We ran PET-OMat-S (machine-learned potential) on ZnSn₂ [C2/m] (remark: doubtful: it relaxed to a cell whose proportions differ from the given one's by over 8%) and found that its formation energy is 0.11 eV per atom.

When Ga₆Si₅ [R3̄c] is calculated with r²SCAN, the formation energy is 0.15 eV per atom.

When LiNbO3-type ZnSnO3 [R3c] is calculated with MACE-MPA-0 (machine-learned potential), the formation energy is -1.68 eV per atom.

We ran MS0 on LaCeNi₂O₆ [R32] (remark: doubtful: the cells may be in different spin or electronic states, so their differences needn't come from the stated change) and found that its formation energy is -2.44 eV per atom.